We ran DFT (PBEsol) on LiO (lithium peroxide) (C2/m) (-3.6% uniaxial strain parallel to [010]) and found that its ΔE vs. the undeformed cell is 3.610 meV atom⁻¹ and its longitudinal stress in uniaxial tension (+) or compression (−) is -3.253 GPa.

We ran hybrid DFT (HSE06) on intermetallic TaW$_{7}$ (P4/mmm) and found that its volume per atom is 16.0 Å^3/atom.

When AlGa$_{3}$PSb$_{3}$ (Cm) (+2% (010) biaxial strain, out-of-plane dimension fixed) is calculated with PET-OMat-S (machine-learned potential), the lowest zone-centre optic mode frequency (negative when imaginary) is 48.51 cm-1.

When zirconium scandium gallium carbide (Zr$_{6}$ScGa$_{2}$C$_{3}$) (C2/m) is calculated with BEEF-vdW, the volume per atom is 17.6 Å^3/atom.

When intermetallic CoPtNi (Imm2) is calculated with DFT (r2SCAN), the density of states N(E) averaged over approximately E$_{F}$ ± 0.2 eV is 0.749 states/eV per atom, the Fermi-surface average of v$_{F}$ is 3.767 10⁵ m/s, the near-E$_{F}$ spin polarization is -62.43 %, the Hill-averaged shear modulus G$_{H}$ is 97.74 GPa, the VRH Young's modulus is 256.6 GPa and the maximum site-projected spin moment is 2.105 μ_B.

We ran DFT (PBEsol) on NaAlVO4 (I-4) and found that its formation energy from the elements is -2.42 eV/atom.

We ran DFT (PBEsol) on CaRbH$_{2}$F (P4/mmm) (uniaxial [100] strain of +1.6%, laterally clamped) and found that its calculated E$_{g}$ (direct) is 2.837 eV.

When Zn$_{4}$SSe$_{2}$Te (Pmm2) is calculated with MACE-MPA-0 (machine-learned potential) (remark: without LO-TO splitting), the ω$_{max}$(Γ) is 272 cm-1.

When CrPbS2 (R-3m) is calculated with MACE-MPA-0 (machine-learned potential), the elastic constant C$_{11}$ is 81.63 GPa, the elastic constant C$_{12}$ is 36.40 GPa, the elastic constant C$_{13}$ is 31.75 GPa, the elastic constant C$_{33}$ is 104.6 GPa and the elastic constant C$_{44}$ is -1.50 GPa.

We ran DFT (PBEsol) on NaLi2TlI4 (Cmmm) and found that its volume per atom is 32.5 Å^3/atom.

We ran WC on CoIrAg (I4mm) (on the lattice of CoNiAg) and found that its net magnetization is 0.43 μB/atom.

When BaY2S3 (P-3m1) is calculated with SevenNet-l3i5 (machine-learned potential), the lowest zone-centre optic mode frequency (negative when imaginary) is 75.10 cm-1.